Calculated properties

cubic Al₄AsSb₃ [P4̄3m], Ba incorporated on the Al sublattice, an ordered alloy by r2SCAN+rVV10 -> Bader charge of the Ba atom in charge state +1 1.25 e, Bader charge of the Ba atom in charge state 0 1.26 e, Bader charge of the Ba atom in charge state -1 1.27 e
cubic Al₃InP₄ [P4̄3m], Ba incorporated on the Al sublattice, an ordered alloy by DFT (r2SCAN) (remark: this charge state isn't settled) -> Bader charge of the Ba atom in charge state +1 1.35 e